Calculated properties

We ran r2SCAN+rVV10 shifted to the HSE06 gap on barium nickel scandium selenide (BaNiScSe3) in P-1 and found that its calculated onset above band gap is 0.10 eV, its onset of direct absorption at 10 per μm is 1.54 eV, its direct absorption at 589 nm is 5.4 per μm and its efficiency of an ideal solar cell 0.5 μm thick by direct absorption is 29.9 %.
We ran r2SCAN+U+rVV10 shifted to the HSE06 gap on potassium copper titanium chloride (KCu2TiCl8) in P-1 and found that its calculated onset above band gap is 0.12 eV, its onset of direct absorption at 10 per μm is 0.95 eV, its direct absorption at 589 nm is 6.1 per μm and its efficiency of an ideal solar cell 0.5 μm thick by direct absorption is 23.0 %.